First-principles data

hexagonal Ta3FeS6 in P6_322, Co replacing Fe (CoFe), 1-in-4 replacement | HSE06 | largest spin moment on one atom 2.231 μB
cubic Mg3VO4 in Pm-3m | r²SCAN-L | largest spin moment on one atom 2.513 μB
cubic Y2MnSe4 in Fd-3m | r2SCAN | largest spin moment on one atom 4.389 μB
orthorhombic MgCuSiO4 in Imma | HSE06 | largest spin moment on one atom 0.750 μB